Simulation summary

Interstitial H next to interstitial O in α-Al2O3 (space group R-3c) (charge 0, spin 1/2, about C1 symmetry, nucleus: Al with 6 O at 1.82 to 2.04 Å, 2.31 Å from the atom with the most spin) was studied in PBEsol on HSE06 geometries (remark: this charge is never the stable one), where its ²⁷Al quadrupolar coupling constant equals 6.30 MHz and its net spin within the atom's Voronoi cell equals -0.004 electrons.

Within DFT-HSE06, an O–H defect pair (O_N–H_i) in 2H-AlN (charge +1, spin 1/2, about Cs symmetry, nucleus: Al with 4 N at 1.88 to 1.90 Å, 4.01 Å from the atom with the most spin) (remark: this charge is never the stable one) is found to have a ²⁷Al quadrupolar coupling constant of 1.92 MHz, an EFG asymmetry parameter η of 0.52, a net spin within the atom's Voronoi cell of 0.009 electrons, a s-projected spin magnetization within the atom's PAW sphere of 0.002 electrons, a p-projected spin magnetization within the atom's PAW sphere of 0.004 electrons and a d-orbital spin population in the atom's PAW sphere of 0.001 electrons.

An Al–N defect pair (Al_Zn–N_O) in monoclinic InGaZnO4 (space group P2/m) (Ga and Zn ordered in rows, charge +1, spin 1/2, on the O site with 2 Ga and 2 Zn at a mean 2.03 Å, about Cs symmetry, nucleus: Al with 4 O at 1.79 to 2.22 Å and 1 N at 1.91 Å, part of the defect, 1.91 Å from the atom with the most spin) was studied in r2SCAN on HSE06 geometries, where its ²⁷Al quadrupolar coupling constant equals 6.23 MHz and its net spin within the atom's Voronoi cell equals -0.007 electrons.

Within DFT-HSE06, an Al–O defect pair (Al_Si–O_i) in β-Si3N4 (charge +1, spin 1, about C1 symmetry, nucleus: Al with 4 N at 1.79 to 1.95 Å and 1 O at 1.92 Å, part of the defect, 1.88 Å from the atom with the most spin) is found to have a ²⁷Al quadrupolar coupling constant of 13.1 MHz, an EFG asymmetry parameter η of 0.61, a net spin within the atom's Voronoi cell of -0.008 electrons, a s-projected spin magnetization within the atom's PAW sphere of -0.005 electrons, a p-projected spin magnetization within the atom's PAW sphere of -0.009 electrons and a d-orbital spin population in the atom's PAW sphere of 0.002 electrons.

Within DD-PBE0 on HSE06 geometries, an Al–C defect pair (Al_Si–C_i) in 4H-SiC (4H polytype, charge 0, spin 1/2, on the quasi-cubic site of Si, about Cs symmetry, nucleus: Al with 5 C at 1.94 to 2.17 Å, part of the defect, 2.17 Å from the atom with the most spin) is found to have a ²⁷Al quadrupolar coupling constant of 18.2 MHz and a net spin within the atom's Voronoi cell of 0.000 electrons.

An Al–Al defect pair (Al_Si–Al_Si) in alpha-quartz SiO2 (space group P3_221) (charge -1, spin 1/2, about C1 symmetry, nucleus: Al with 4 O at 1.70 to 1.82 Å, part of the defect, 1.82 Å from the atom with the most spin) was studied in PBEsol on HSE06 geometries, where its ²⁷Al quadrupolar coupling constant equals 9.33 MHz and its net spin within the atom's Voronoi cell equals -0.007 electrons.